At the r2SCAN with HSE06 band edges level, the point defect W_Al in alpha-Al2O3 (chemical potentials referenced to the elemental phases) (remark: not checked against measurements) shows an E_form (EF at midgap) of 6.55 eV and a favoured charge state with the Fermi energy at the middle of the band gap of 1 e. At the PBE0-D3(BJ) level, gaseous Lu(NH2)3 shows a R(Lu-N), central atom-ligand of 2.108 angstrom, a central Lu atomic charge from intrinsic atomic orbitals of 1.33 e and a q_Bader(Lu), central atom of 2.12 e. According to PBE0-D3(BJ), the gas-phase reaction Pt(MeCp)Me3 + H2 → PtHMe3 + MeCpH has a size of the imaginary frequency along the reaction coordinate at the transition state of 1309 cm⁻¹, a d‡(H···H), breaking bond of 1.102 angstrom, a length of the Pt-C bond being cleaved at the first-order saddle point of 3.276 angstrom, a d(C-H) of the forming bond in the transition state of 1.362 angstrom and a d(Pt-H) of the forming bond in the transition state of 1.740 angstrom. According to HSE, C_S in free-standing monolayer 2H-WS2 under 4% biaxial tensile strain (remark: such values missed their lab check) has a (-/0) acceptor level above the valence band of 1.25 eV, a (-/0) acceptor level below the conduction band of 0.13 eV and an ε(0/-1) − E_vac of -4.64 eV. At the transition-state theory on rev-vdW-DF2//r2SCAN+rVV10 level, the etch step *WI + *I → WI2(g) (the W is an adatom, and takes I from the terrace) on W(110) with 3.5 I per nm² on its terrace (1.13 nm² cell) (remark: not checked against measurements; another form of the site takes a further ligand with no barrier; the products lie above the transition state) shows a log10(k [s⁻¹]) of the activated step at 25 °C of 9.8, a log10(k [s⁻¹]) of the activated step at 250 °C of 11.0 and a log10(k [s⁻¹]) of the activated step at 600 °C of 11.7. At the RPA@PBEsol//r2SCAN+rVV10 level, SiMe3(OMe) adsorbed on bare Cu(111) (coverage 1.14 × 10¹⁴ cm⁻², molecular state) (remark: not checked against measurements) shows an electronic adsorption energy ΔE_ads, exothermic negative of -0.29 eV. At the ωB97M-V/SMD//B3LYP-D4 level, the attack of an F⁻ ion on Ge(GeH3)3–H (a cluster mimicking germanium) with Ge–H bond cleavage under aqueous conditions (3 additional explicit water molecules, 1 M etchant, direct pathway without adduct formation) (remark: this method missed its lab check; ωB97M-V's barriers for Ge and SiGe are far above those from measured etch rates) shows a Gibbs free energy barrier at 25 °C (largest rise from the reactants or any preceding minimum) of 178.2 kJ mol⁻¹, a common logarithm of the transition-state theory (TST) rate per bond per second in 1 molar etchant at 25 °C of -18.4 and a log_10 of the per-bond second-order Eyring rate constant (M⁻¹ s⁻¹) at 25 °C in the dilute limit of -18.4. According to r2SCAN+rVV10//rev-vdW-DF2, the reaction Ni(Cp)* + H* → Ni* + CpH* on Si-terminated NiSi2(111) (remark: this method puts whole depositions too far uphill) has a reaction energy with each species adsorbed separately of -0.03 eV. According to r2SCAN+rVV10, the reaction In* + 3 HCl(g) + 2 CH3CN(g) → In vacancy holding 3 H + InCl3(CH3CN)2(g) at a top In atom (originally bonded to 5 O) on pristine bixbyite In2O3(111) surface (in-plane supercell area: 1.78 nm2) (remark: not checked against measurements) has an overall reaction energy per removed atom of -2.79 eV. At the r²SCAN level, an O atom (bonded to 2 In and 1 Ga; 3.00 Å from the defect) at an O vacancy holding one H (charge -1; as H on metal; the missing O was bonded to 4 In; nearest metals Ga at 1.6 Å, In at 2.2 Å, In at 2.3 Å, In at 2.6 Å and In at 3.7 Å) in indium gallium oxide (amorphous, 3 In per 1 Ga) (remark: not checked against measurements; a learned potential made the glass; it may ionize in a larger cell; metals trap two of the electrons, and in HSE06 such forms are almost never as stable as charge +1; without the cell's charged background, about 0.2 eV higher per unit of positive charge; with the core hole its sign may differ) shows a ΔEB(O 1s, initial state) with respect to the pristine-film O average of 0.06 eV and a change in the atom's initial-state O 1s binding energy on introducing the defect of -0.03 eV. According to PBEsol on rescaled r2SCAN geometries, a free-standing 1.78 nm thick (111) film of Ir [Fm-3m] (8 atomic layers, with 7.8 F atoms/nm² adsorbed in an ordered layer on the top face) (remark: not checked against measurements) has an E_ads per F atom (vs. ½ F2, negative = exothermic, ZPE excluded) of -2.36 eV. According to HSE, the point defect Rh_Si in diamond cubic Si [Fd-3m] (most favourable atomic arrangement for each defect charge) (remark: the spin is unsure) has a relaxation volume at charge -1, Fermi level at the top of the valence band of -5.8 Å3, a relaxation volume in charge state -1 with the Fermi level at the conduction band minimum of -3.0 Å3, a biaxial strain coefficient of the defect formation energy ((001) plane, tensile positive), lowest value over all orientations, charge state -1, Fermi energy at the valence-band edge of -39 meV/%, a (dE_f/dε_∥)_max over orientations, (001) biaxial strain, tension positive, q = -1, EF = E_VBM of 86 meV/%, a strain derivative of the defect formation energy for uniaxial stress along [110] (tensile strain positive), charge state -1, EF at the VBM, minimum over defect orientations of -111 meV/% and a strain coefficient of the formation energy (tension positive) for uniaxial loading along [110] with free lateral relaxation, most positive over orientations, charge -1, Fermi level at EV of 75 meV/%.